DFT results

r2SCAN+rVV10 run on AlMgNOF₆ in #46 finished: volume = 12.3 Å³ per atom
r2SCAN run on ordered NiGa₀.₇₅Al₀.₂₅ in #229 finished: bulk modulus = 178 GPa
r2SCAN run on Ga₂OF₄ in #14, (001) surface plane finished: surface energy = 0.48 J/m²
r2SCAN+rVV10 run on Mg₃H₄O in #166 finished: bulk modulus = 36 GPa
Boltzmann equation in PET-MAD, on a structure that the potential relaxed and DFT didn't run on InMgTeI in #160, temperature: 300 finished: mean width of the phonons, as a share of their frequency, at 300 K by the Boltzmann equation in a learned potential = 32.10 %
DD-r2SCANH run on AlSi2C2N in P3m1 finished: excess of the least direct gap over the band gap by DD-r2SCANH = 1.31 eV
r2SCAN run on ZnCu₃Mg₂ in #212 finished: phonon-limited resistivity at 300 K along the best direction in r2SCAN, with any correction for spin-orbit coupling = 6.17 μΩ cm
r2SCAN+DMFT at 600 K with a fixed double counting run on Pd₃MnMg₂Te₃ in #44, double counting: fixed, bands: r2scan, kelvin: 600 (remark: with mostly assumed scattering) finished: paramagnet's power factor at 600 K by DMFT = 0.3 μW/(cm K²), paramagnet's electronic thermal conductivity at 600 K by DMFT = 0.8 W/(m K)
r2SCAN run on Re2OsAl2 in I4/mmm finished: bulk modulus = 259 GPa
r2SCAN run on NbZr₂ in #164 finished: volume = 21.1 Å³ per atom
HSE06 run on CdSiAs2 in P-42c finished: calculated band gap = 0.50 eV [experimental value: CdSiAs2 (I-42d): band gap = 1.6 eV]
r2SCAN run on Ga₄CdON₄ in #160 finished: formation energy = -0.73 eV per atom
r2SCAN+U run on Rh₂CoCu₃O₆ in #12 finished: density = 6.87 g/cm³, energy above competing phases = 12 meV/atom
r2SCAN+rVV10 run on Sn₂TiO₄ in #55 finished: density = 5.49 g/cm³, cohesive energy = 5.58 eV/atom
Boltzmann equation in PET-MAD, on a structure that the potential relaxed and DFT didn't run on AuCuKCsO₂ in #123, temperature: 300 finished: mean width of the phonons, as a share of their frequency, at 300 K by the Boltzmann equation in a learned potential = 18.30 %
r2SCAN run on CoTlTe₂ in #164 finished: formation energy = -0.17 eV per atom